First-principles data

r²SCAN run on LaAuGa in P-6m2 finished: La 5d partial density of states at the Fermi level per eV per La atom = 0.70, La 4f partial density of states at the Fermi level per eV per La atom = 0.079, Au 5d partial density of states at the Fermi level per eV per Au atom = 0.038, Ga 4s partial density of states at the Fermi level per eV per Ga atom = 0.019, Ga 4p partial density of states at the Fermi level per eV per Ga atom = 0.29
r²SCAN run on Ti6CO2N3 in C2/m finished: Ti 3d partial density of states at the Fermi level per eV per Ti atom = 0.80, C 2p partial density of states at the Fermi level per eV per C atom = 0.098, O 2p partial density of states at the Fermi level per eV per O atom = 0.10, N 2p partial density of states at the Fermi level per eV per N atom = 0.073
r²SCAN run on Fe2TiSn in P4/mmm finished: Fe 3d partial density of states at the Fermi level per eV per Fe atom = 0.49, Ti 3d partial density of states at the Fermi level per eV per Ti atom = 0.75, Sn 5s partial density of states at the Fermi level per eV per Sn atom = 0.019, Sn 5p partial density of states at the Fermi level per eV per Sn atom = 0.22
r²SCAN run on LuNiSn in Pnma finished: Lu 5d partial density of states at the Fermi level per eV per Lu atom = 0.50, Lu 4f partial density of states at the Fermi level per eV per Lu atom = 0.002, Ni 3d partial density of states at the Fermi level per eV per Ni atom = 0.42, Sn 5s partial density of states at the Fermi level per eV per Sn atom = 0.019, Sn 5p partial density of states at the Fermi level per eV per Sn atom = 0.32
r²SCAN run on YPd2O4 in I41/a finished: Y 4d partial density of states at the Fermi level per eV per Y atom = 0.030, Pd 4d partial density of states at the Fermi level per eV per Pd atom = 0.65, O 2p partial density of states at the Fermi level per eV per O atom = 0.23
r2SCAN+rVV10 run on In5P3Te3 in Pmm2 finished: In 5s partial density of states at the Fermi level per eV per In atom = 0.00, In 5p partial density of states at the Fermi level per eV per In atom = 0.00, P 3p partial density of states at the Fermi level per eV per P atom = 0.00, Te 5s partial density of states at the Fermi level per eV per Te atom = 0.00, Te 5p partial density of states at the Fermi level per eV per Te atom = 0.017
r²SCAN run on BaSrZn2In2 in P-3m1 finished: Ba 5d partial density of states at the Fermi level per eV per Ba atom = 0.55, Sr 4d partial density of states at the Fermi level per eV per Sr atom = 0.36, Zn 3d partial density of states at the Fermi level per eV per Zn atom = 0.006, In 5s partial density of states at the Fermi level per eV per In atom = 0.014, In 5p partial density of states at the Fermi level per eV per In atom = 0.51
r²SCAN run on Y4SiAs2S in P2/m finished: Y 4d partial density of states at the Fermi level per eV per Y atom = 0.12, Si 3p partial density of states at the Fermi level per eV per Si atom = 0.24, As 4s partial density of states at the Fermi level per eV per As atom = 0.001, As 4p partial density of states at the Fermi level per eV per As atom = 0.074, S 3p partial density of states at the Fermi level per eV per S atom = 0.017
r2SCAN+rVV10 run on Sb16Se3 in R-3m finished: Sb 5s partial density of states at the Fermi level per eV per Sb atom = 0.016, Sb 5p partial density of states at the Fermi level per eV per Sb atom = 0.090, Se 4p partial density of states at the Fermi level per eV per Se atom = 0.050
r2SCAN+rVV10 run on MgIn15Bi4 in P4/mmm finished: In 5s partial density of states at the Fermi level per eV per In atom = 0.13, In 5p partial density of states at the Fermi level per eV per In atom = 0.26, Bi 6s partial density of states at the Fermi level per eV per Bi atom = 0.035, Bi 6p partial density of states at the Fermi level per eV per Bi atom = 0.52
r²SCAN run on V2WIr3 in P4/mmm finished: V 3d partial density of states at the Fermi level per eV per V atom = 1.43, W 5d partial density of states at the Fermi level per eV per W atom = 0.59, Ir 5d partial density of states at the Fermi level per eV per Ir atom = 0.41
r²SCAN run on In3Sn in C2/m finished: In 5s partial density of states at the Fermi level per eV per In atom = 0.13, In 5p partial density of states at the Fermi level per eV per In atom = 0.27, Sn 5s partial density of states at the Fermi level per eV per Sn atom = 0.091, Sn 5p partial density of states at the Fermi level per eV per Sn atom = 0.45